Calculated properties

Within DFT (PBEsol), Ag1 Co1 Hf4 (P4/mmm, tetragonal) is found to have an isotropic aggregate VS of 2.126 km/s and an elastic Debye temperature θD of 267.7 K.
Within DFT (PBEsol), Mn2 Ni9 Sn1 (P-3m1, trigonal) is found to have an isotropic aggregate VS of 3.166 km/s and an elastic Debye temperature θD of 468.4 K.
Cu4Zn2Sn2SeS7 (Pm) was studied in DFT (PBEsol), where its isotropic aggregate VS equals 2.488 km/s and its elastic Debye temperature θD equals 307.0 K.
As1 Be1 Ge1 P1 (I2_12_12_1, orthorhombic) was studied in DFT (PBEsol), where its isotropic aggregate VS equals 3.733 km/s and its elastic Debye temperature θD equals 465.5 K.
Be2 Mg1 Se3 (Cc, monoclinic) was studied in DFT (r2SCAN), where its isotropic aggregate VS equals 3.039 km/s and its elastic Debye temperature θD equals 371.7 K.
Al2 In2 N1 Sb3 (Pmm2, orthorhombic) was studied in DFT (PBEsol), where its isotropic aggregate VS equals 1.890 km/s and its elastic Debye temperature θD equals 215.3 K.
Al1 Ga1 O4 S2 Y2 (I4mm, tetragonal) was studied in MACE-MPA-0+D3(BJ) (machine-learned potential), where its isotropic aggregate VS equals 3.791 km/s and its elastic Debye temperature θD equals 511.1 K.
Within DFT (PBEsol), GaAlB2N4 (R3m) is found to have an isotropic aggregate VS of 5.614 km/s and an elastic Debye temperature θD of 916.5 K.